Calculated properties

According to HSE06-D3(BJ)//r2SCAN+rVV10 with a CCSD(T) cluster correction, the reaction O-H* + SiH2(NMe2)2 → O-SiH2(NMe2)* + HNMe2 (first ligand exchange) on α-cristobalite SiO2(101) with 4.9 single silanols per nm² (1.63 nm² cell) (remark: not checked against measurements) has an E_ads before reaction (negative = bound) of -0.91 eV. According to r2SCAN molecular dynamics, the recoil ejection of AlCl from the surface of (111)-oriented aluminum with 1.2 × 10¹⁴ chlorine atoms/cm² added to its bare surface (kick along the outward normal to the group fragment of 1 Al and 1 Cl as a whole, which has 6 Al-Al bonds to the surface and whose Al lies 2.18 Å below the highest atom, 0.83 nm² cell at 0 K) (remark: this method missed its lab check on differences between elements' cohesive energies; the threshold for a recoil of one of its atoms alone could be quite different) has a threshold recoil energy of 2.79 eV and a recoil threshold in units of the frozen-atom removal energy of 1.15. According to DFT (r2SCAN), a Zn atom (bonded to 4 O; 3.46 Å from the defect) at interstitial H (charge -1; as a hydroxyl; nearest metals Zn at 2.3 Å, Ga at 2.5 Å, Ga at 3.1 Å, Zn at 3.4 Å and Ga at 3.4 Å) in amorphous Ga-Zn oxide (Ga:Zn = 2:1) (remark: not checked against measurements; a learned potential made the glass; metals trap two of the electrons; without the cell's charged background, about 0.2 eV higher per unit of positive charge; with the core hole its sign may differ) has an initial-state Zn 1s core-level binding energy shift relative to the Zn average in the defect-free film of -0.08 eV and a Zn 1s binding energy shift in the initial-state approximation, relative to the same atom without the defect of -0.16 eV. According to HSE06 at r2SCAN's lattice, a nearest-neighbor Ca(Y)–N(O) pair in cubic yttrium oxide (charge +2, C1 symmetry, local vibrational mode: the only one, mainly a stretch of O-N) (remark: its lab check passed, but had no case like this) has a harmonic wavenumber of 1508 cm-1. According to binary-encounter-Bethe (BEB) theory on G0W0 levels//ωB97X-D3(BJ), gaseous Zr(NH2)4 (name: tetraamidozirconium) (remark: not checked against measurements) has a total ionisation cross section σ_ion for 10 eV electrons of 0.377 Å², a total ionisation cross section σ_ion for 12 eV electrons of 1.52 Å², a total ionisation cross section σ_ion for 15 eV electrons of 3.70 Å², a total ionisation cross section σ_ion for 20 eV electrons of 7.42 Å², a total ionisation cross section σ_ion for 30 eV electrons of 12.3 Å² and a total ionisation cross section σ_ion for 50 eV electrons of 16.3 Å². At the hybrid DFT (HSE06) level, substitutional zinc (Zn_Hf) near the interface in an amorphous HfO₂-on-In₃GaZn₂O₈ stack, both layers amorphous (interface 1, depth 2.0 Å into a-HfO₂, 8 oxygen neighbors) (remark: one site in one model; this method missed its lab check) shows an isotropic 17O hyperfine splitting constant of the atom bearing the most spin density, in the -1 charge state of -50.1 MHz. According to DFT (r2SCAN), an O atom (bonded to 2 In and 2 Ga; 2.58 Å from the defect) at an O vacancy (charge 0; the missing O was bonded to 3 In and 1 Ga; nearest metals In at 1.8 Å, In at 2.0 Å, Ga at 2.1 Å, In at 2.7 Å and Ga at 3.7 Å) in amorphous In-Ga mixed oxide with a molar In-to-Ga ratio of 3:1 (remark: such values missed their lab check; a learned potential made the glass; it may ionize in a larger cell) has a ¹⁷O NMR quadrupolar coupling parameter C_Q of 2.95 MHz and an asymmetry parameter η of the electric field gradient tensor of 0.45. At the r2SCAN on r2SCAN+rVV10 geometries level, one Ar atom in Zr₂Al₂O₇ (amorphous) (remark: not checked against measurements; a learned potential made the glass; in some cells a lower path may be missing, or one of the path's saddles is unconfirmed, so the barrier may be too low) shows an energy barrier for permeation from the gas phase to the highest saddle point on the most favourable path through the glass, median across 5 simulation cells of 5.85 eV and an energy barrier for diffusion along the easiest path through the glass (highest point minus lowest-energy site, median of 5 supercells) of 4.16 eV. According to DFT (r2SCAN), dissolved Fe in Ti [P63/mmc] (remark: this method missed its lab check on differences between solutes; this route is in doubt) has an equilibrium activation energy for diffusion by the vacancy mechanism, relative to its most stable site of 3.05 eV. According to transition-state theory with Eckart tunneling on ωB97M-V//ωB97X-D3(BJ), the gas-phase reaction Ru(C2H5)Cp(CO) + Si(NH2)(OSiH3)3 → RuH(NHSi(OSiH3)3)(C2H5)Cp(CO) (second reactant: a molecular model of an amino group on oxide; surface modeled: silicon oxynitride) (remark: not checked against measurements) has a log10 of the bimolecular rate constant in cm³/(molecule·s) at 100 °C (high-pressure limit) of -26.9, a log10 of the bimolecular rate constant in cm³/(molecule·s) at 200 °C (high-pressure limit) of -25.0, a log10 of the bimolecular rate constant in cm³/(molecule·s) at 300 °C (high-pressure limit) of -23.7 and a log10 of the bimolecular rate constant in cm³/(molecule·s) at 400 °C (high-pressure limit) of -22.7. According to G0W0@ωB97X-D3(BJ)//ωB97X-D3(BJ), gaseous Zn(Me-amd) (name: (N,N'-dimethylacetamidinato)zinc) (remark: not checked against measurements) has a binding energy of the occupied level numbered 13 from the HOMO, degenerate sets counted once of 15.5 eV, a binding energy of the occupied level numbered 14 from the HOMO, degenerate sets counted once of 15.6 eV, a binding energy of the occupied level numbered 15 from the HOMO, degenerate sets counted once of 15.9 eV, a binding energy of the occupied level numbered 16 from the HOMO, degenerate sets counted once of 16.1 eV, a binding energy of the occupied level numbered 17 from the HOMO, degenerate sets counted once of 16.2 eV and a binding energy of the occupied level numbered 18 from the HOMO, degenerate sets counted once of 16.5 eV. According to r2SCAN+rVV10, a tetragonal-phase (P4mm) PbTiO₃ (001) capacitor with a SrO-ended SrRuO₃(001) lower electrode and a SrO-ended SrVO₃(001) upper electrode, shorted (17 cation planes thick, ending in TiO2, cubic perovskite SrRuO3 and cubic perovskite SrVO3 strained to fit the film, abrupt single-domain model, polarized away from the top interface, reached by spontaneous reversal from the opposite polarity) (remark: not checked against measurements; carriers spilled into the film in r2SCAN+rVV10, so barriers and fields reflect a pinned band edge, not the interface) has an out-of-plane internal field E_int in the film (positive if parallel to the polarization) of -3.9 MV/cm.